Simulation summary

Formula & Space group & Method & Result \\
\hline
FeTi(PO$_{4}$)$_{2}$ & #11 & HSE06 & electronic permittivity 3.39; refractive index 1.84; birefringence 0.012; reflectance below the gap 0.088; electronic polarisability 15.1 Å³ per formula unit \\
HoScS$_{3}$ & #62 & HSE06 & electronic permittivity 6.72; refractive index 2.59; birefringence 0.073; reflectance below the gap 0.197; electronic polarisability 16.5 Å³ per formula unit \\
Gd$_{3}$NbO$_{7}$ & #20 & HSE06 & electronic permittivity 4.25; refractive index 2.06; birefringence 0.044; reflectance below the gap 0.120; electronic polarisability 18.8 Å³ per formula unit \\
CaSn$_{2}$O$_{4}$ & #74 & r²SCAN & electronic permittivity 4.75; ionic permittivity 9.88; refractive index 2.18; birefringence 0.067; reflectance below the gap 0.138; electronic polarisability 14.3 Å³ per formula unit \\
CsMnP$_{4}$O$_{12}$ & #4 & r2SCAN+U and HSE06 & electronic permittivity 2.58; ionic permittivity 3.36; refractive index 1.61; birefringence 0.051; reflectance below the gap 0.054; electronic polarisability 21.4 Å³ per formula unit \\
Ba2Ta2O7 & Cmcm & r²SCAN & electronic permittivity 4.32; refractive index 2.08; birefringence 0.118; reflectance below the gap 0.123; electronic polarisability 20.4 Å³ per formula unit; highest polar longitudinal frequency 869 cm-1 \\
Sr$_{2}$MgHfS$_{5}$ & #36 & r²SCAN & electronic permittivity 5.34; ionic permittivity 17.0; refractive index 2.31; birefringence 0.205; reflectance below the gap 0.157; electronic polarisability 30.0 Å³ per formula unit \\
YVF$_{5}$ & #15 & HSE06 & electronic permittivity 2.18; refractive index 1.48; birefringence 0.035; reflectance below the gap 0.037; electronic polarisability 7.11 Å³ per formula unit \\
Zn$_{2}$TeS & #115 & HSE06 & electronic permittivity 6.30; refractive index 2.51; birefringence 0.007; reflectance below the gap 0.185; electronic polarisability 14.5 Å³ per formula unit \\
Er2SiO4S & Cmce & r²SCAN & electronic permittivity 4.10; ionic permittivity 8.82; refractive index 2.03; birefringence 0.077; reflectance below the gap 0.115; electronic polarisability 13.5 Å³ per formula unit \\
Sr$_{2}$CaTe$_{3}$ & #71 & HSE06 & electronic permittivity 5.44; refractive index 2.33; birefringence 0.002; reflectance below the gap 0.160; electronic polarisability 30.2 Å³ per formula unit \\
Sc$_{2}$Te$_{5}$O$_{13}$ & #2 & r2SCAN and r2SCAN+rVV10 & electronic permittivity 4.66; ionic permittivity 12.0; refractive index 2.16; birefringence 0.097; reflectance below the gap 0.134; electronic polarisability 36.7 Å³ per formula unit \\